Task: estimate the DFT (r2SCAN) result for polar orthorhombic (Pca21) HfO2 with La on 12.5% of the cation sites and W on 6.25% of the cation sites (stress-free, one quasi-random Hf26La4W2O64 cell).
Answer: mean static dielectric constant at fixed strain 27.0, static dielectric tensor component ε_11 at fixed strain, with 1 along the long axis a 21.1, static dielectric constant along b at fixed strain 32.2 and κ along the polar axis c (static, fixed strain) 27.6

Q: What does DFT-LDA give for cerium-doped HfO₂, monoclinic P21/c polymorph, 6.25% cation-site doping (in-plane lattice fixed to the polar phase's (001) plane at -2% biaxial strain, most stable orientation of this phase, one Hf₃₀Ce₂O₆₄ special quasirandom structure) (remark: not checked against measurements)?
A: The mean static dielectric constant at fixed strain is 17.6, the zero-frequency out-of-plane permittivity, strain-clamped, with the long axis along the film normal and an in-plane twofold axis is 15.2, the mean electronic dielectric constant is 5.18, the lowest principal static κ at fixed strain is 14.9, the median principal value of the static relative permittivity tensor, constant strain is 18.2 and the highest principal static k value at fixed strain is 19.6.